Calculated properties

A neutral C vacancy defect (site 2 of 2) in germanium carbide (P2/m, no. 10) (32-atom supercell) was studied in rVV10 (remark: doubtful: the moment doesn't fit the electron count, so bands are partly filled on this k-mesh), where its net spin moment of the cell equals 1.099 μB and its largest spin moment on one atom equals 0.351 μB.

A nanosheet of vanadium oxyphosphate (P4/nmm, no. 129) (1L nanosheet) was studied in r2SCAN+D3(BJ), where its mean electron effective mass equals 2.16 electron masses.